Computed values

[DFT (r2SCAN)] tetragonal ScMgMo [P4/nmm]: reflectance (450 nm) = 57 %, reflectance (550 nm) = 58 %, reflectance (633 nm) = 60 %, reflectance (650 nm) = 61 %
[DFT (r2SCAN)] monoclinic Pt2Ag6Au [C2/m]: reflectance (450 nm) = 53 %, reflectance (550 nm) = 58 %, reflectance (633 nm) = 64 %, reflectance (650 nm) = 65 %